{"compound": "hexagonal Hf1 Sn1 Ti1", "space_group": "P-62m", "method": "DFT-LDA", "remark": "doubtful: it includes the strain energy of another functional's geometry", "E_form [eV/atom]": -0.4}
{"compound": "tetragonal Co3 Ir4 Ru1", "space_group": "P4/mmm", "method": "PET-OMat-S (machine-learned potential)", "E_form [eV/atom]": 0.0}
{"compound": "orthorhombic N2 Ti1 V4 Zr1", "space_group": "Imma", "method": "r²SCAN", "E_form [eV/atom]": -1.0}
{"compound": "Mg2AgInSe4", "space_group": "I-42m", "method": "r²SCAN", "E_form [eV/atom]": -1.0}
{"compound": "Mo4Co3", "space_group": "P6/mmm", "method": "HSE", "E_form [eV/atom]": 0.4}
{"compound": "Rb2MoCl4Br2", "space_group": "I4/mmm", "method": "r²SCAN", "E_form [eV/atom]": -1.6}
{"compound": "tetragonal Hf1 Si4 Ta4 V1", "space_group": "P4/m", "method": "MACE-MPA-0 (machine-learned potential)", "E_form [eV/atom]": -0.6}
{"compound": "monoclinic Ca1 N6 Zr5", "space_group": "C2/m", "method": "BEEF-vdW", "remark": "doubtful: it includes the strain energy of another functional's geometry", "E_form [eV/atom]": -1.6}
{"compound": "monoclinic Mo1 Ni2 Ru2 Si6 Ta1", "space_group": "Cm", "method": "GGA-PBEsol", "E_form [eV/atom]": -0.3}
{"compound": "tetragonal Cu2 Fe1 Ni1", "space_group": "P4mm", "method": "r²SCAN", "E_form [eV/atom]": 0.0}
{"compound": "Ti4RuPd", "space_group": "P4/mmm", "method": "MACE-MPA-0 (machine-learned potential)", "E_form [eV/atom]": -0.5}
{"compound": "monoclinic Ge2 S2 Se8 Sn3", "space_group": "Cm", "method": "DFT-LDA", "remark": "doubtful: it includes the strain energy of another functional's geometry", "E_form [eV/atom]": -0.3}
{"compound": "tetragonal Co4 Ni1", "space_group": "I4/m", "method": "HSE", "remark": "doubtful: the cell isn't fully relaxed", "E_form [eV/atom]": -0.1}
{"compound": "tetragonal Br2 Cs2 I4 Th1", "space_group": "I4/mmm", "method": "r²SCAN", "E_form [eV/atom]": -2.0}
{"compound": "trigonal Fe1 Mn1", "space_group": "P-3m1", "method": "r²SCAN", "remark": "doubtful: it includes the strain energy of another functional's geometry", "E_form [eV/atom]": 0.6}
{"compound": "orthorhombic Bi1 Ge1 Y1", "space_group": "Cmcm", "method": "vdW-DF3-opt2", "remark": "doubtful: it includes the strain energy of another functional's geometry", "E_form [eV/atom]": -0.6}
{"compound": "triclinic Br11 I1 Pb2 Th2", "space_group": "P1", "method": "r²SCAN", "E_form [eV/atom]": -1.7}
{"compound": "monoclinic Bi2 In3 La1", "space_group": "C2/c", "method": "r2SCAN+SOC", "remark": "doubtful: it includes the strain energy of another functional's geometry", "E_form [eV/atom]": -0.4}
{"compound": "cubic Al4 Co1 Cu7 Mn4", "space_group": "P-43m", "method": "MACE-MPA-0 (machine-learned potential)", "E_form [eV/atom]": -0.2}
{"compound": "tetragonal Br4 F2 Rb2 V1", "space_group": "I4/mmm", "method": "HSE", "E_form [eV/atom]": -2.1}
{"compound": "trigonal Al1 Mn2 O6", "space_group": "P-31m", "method": "r²SCAN", "E_form [eV/atom]": -2.2}
{"compound": "MgAl2O4", "space_group": "Cmcm", "method": "GGA-PBEsol", "E_form [eV/atom]": -3.0, "observed": "MgAl2O4 (spinel, Fd-3m): formation enthalpy = -2299.1 kJ/mol (298.15 K, about 15% inversion)"}
{"compound": "rhombohedral B1 K1 S2", "space_group": "R-3c", "method": "BEEF-vdW", "remark": "doubtful: it includes the strain energy of another functional's geometry", "E_form [eV/atom]": -1.0}
{"compound": "tetragonal Ba1 Mg1 O8 Ru2", "space_group": "I-4", "method": "HSE", "remark": "doubtful: it includes the strain energy of another functional's geometry", "E_form [eV/atom]": -1.4}